| compound | system | functional | result |
|---|---|---|---|
| TS1 for In–O cleavage by HCl in the In$_2$O$_3$ cluster model InCl$_2$(H$_2$O)-OIn(OH)$_2$(H$_2$O) in aqueous solution | 3 further explicit waters, etchant at 1 mol/L, its parts already together, a path on which the metal first binds the new group; at this point: In-Cl forms | B3LYP-D4/C-PCM | In–O distance to the leaving group 2.152 Å; imaginary frequency (absolute value) 69 cm-1; forming In–Cl bond distance 3.146 Å; bond angle between the attacking and departing groups 77 ° |
| first saddle point along the reaction coordinate for In–O cleavage by HF$_2$⁻ in water (In$_2$O$_3$ modeled as an In(OH)$_2$(H$_2$O)-OIn(OH)$_2$(H$_2$O) cluster) | 3 further explicit waters, etchant at 1 mol/L, a path on which the metal first binds the new group; at this point: In-F forms and In-O breaks | B3LYP-D4/C-PCM | In–O distance to the leaving group 2.139 Å; imaginary frequency (absolute value) 116 cm-1; forming In–F bond distance 2.584 Å; bond angle between the attacking and departing groups 80 ° |